formula	symmetry	theory	calculated lowest direct bandgap [eV]	observed
KAgZnSeS	P-1, #2	optB88-vdW	1.498	-
ordered Cd0.8Zn0.2Se0.2Te0.8	R3m, #160	r²SCANh	1.389	-
A-type Y2O3	-	PBEsol	4.577	Y2O3 (Ia-3): band gap 5.5 eV
Sr2AuN	R3m, #160	M08-HX	3.628	-